DFT results

Within PET-OMAD-S (machine-learned potential), trigonal La₆AuAg₂ [P3̄m1] is found to have a formation enthalpy of -0.37 eV per atom.

BaPt2Al2 [I4/mmm] was studied in DFT (LDA) (remark: doubtful: it includes the strain energy of another functional's geometry), where its formation enthalpy equals -0.88 eV per atom.

tetragonal RbLiZnO₂ [I4̄m2] was studied in DFT (LDA), where its formation enthalpy equals -1.86 eV per atom.

Rb2MnI6 [Fm-3m] was studied in WC (remark: doubtful: it includes the strain energy of another functional's geometry), where its formation enthalpy equals -1.01 eV per atom.

monoclinic Ca₆SeTe₅ [C2/m] was studied in r2SCAN+D3(BJ)-ATM+SOC (remark: doubtful: it includes the strain energy of another functional's geometry), where its formation enthalpy equals -1.99 eV per atom.

Within DFT (PBEsol), tetragonal IrInO₄ [I4₁md] is found to have a formation enthalpy of -1.09 eV per atom.

Within DFT (r2SCAN), triclinic Ni₄Br₅Cl₃ [P1] (remark: doubtful: it includes the strain energy of another functional's geometry) is found to have a formation enthalpy of -0.56 eV per atom.

Within r2SCAN+D3(BJ), tetragonal RbAgBr₃ [I4/m] (remark: doubtful: it includes the strain energy of another functional's geometry) is found to have a formation enthalpy of -1.22 eV per atom.

Within hybrid DFT (HSE06), tetragonal NaLiTe [P4/nmm] is found to have a formation enthalpy of -1.13 eV per atom.

Within DFT (PBEsol), Ca2SnSe4 [Pbam] is found to have a formation enthalpy of -1.28 eV per atom.

Within hybrid DFT (HSE06), Ta8Pb [I4/mmm] (remark: doubtful: the cell's symmetry or starting geometry may have kept it from a lower structure) is found to have a formation enthalpy of 0.05 eV per atom.

Within MS0, a two-dimensional crystal of monoclinic W₄MoS₆Te₄ [Cm] (layer count 1) (remark: doubtful: it includes the strain energy of another functional's geometry) is found to have a formation enthalpy of -0.49 eV per atom.

orthorhombic Ir₂Ni₁₀Cu₃Au [Pmmm] was studied in DFT (PBEsol), where its formation enthalpy equals 0.06 eV per atom.

Within MACE-MPA-0 (machine-learned potential), triclinic CdBiAsO₅ [P1̄] is found to have a formation enthalpy of -1.46 eV per atom.

monoclinic Ga₂Ti₂O₇ [P2₁/c] was studied in WC (remark: doubtful: it includes the strain energy of another functional's geometry), where its formation enthalpy equals -2.53 eV per atom.

Within r2SCAN+D3(BJ), rhombohedral Au₂SnSb₂ [R3̄m] is found to have a formation enthalpy of -0.04 eV per atom.

tetragonal LaGa₃Al [I4mm] was studied in PET-OMAD-S (machine-learned potential) (remark: doubtful: it relaxed to a cell whose proportions differ from the given one's by over 8%), where its formation enthalpy equals -0.40 eV per atom.

tetragonal NiAu₂Zn [P4mm] was studied in DFT (LDA) (remark: doubtful: it includes the strain energy of another functional's geometry), where its formation enthalpy equals -0.10 eV per atom.

When NaHS (II, R-3m) is measured, the formation enthalpy is -236.4 kJ/mol. Within hybrid DFT (HSE06), rhombohedral NaHS [R3m] is found to have a formation enthalpy of -0.75 eV per atom.

rhombohedral Al₅P₂As₂Sb [R3m] was studied in revTPSS (remark: doubtful: it includes the strain energy of another functional's geometry), where its formation enthalpy equals -0.39 eV per atom.

monoclinic In₂Ga₂N₃As [Cm] was studied in PET-OMat-S (machine-learned potential), where its formation enthalpy equals -0.02 eV per atom.

Within rev-vdW-DF2, CaPtGe [P213] (remark: doubtful: it includes the strain energy of another functional's geometry) is found to have a formation enthalpy of -0.84 eV per atom.

Within SevenNet-0 (machine-learned potential), tetragonal Sc₂TaNbO₈ [I4̄] is found to have a formation enthalpy of -3.08 eV per atom.

tetragonal CaRuNiSi₂ [I4̄m2] was studied in MACE-MPA-0 (machine-learned potential), where its formation enthalpy equals -0.70 eV per atom.